First-principles data

RPBE gives Cu3Ge (P-6m2) a cell volume per atom of 14.0 Å³ per atom.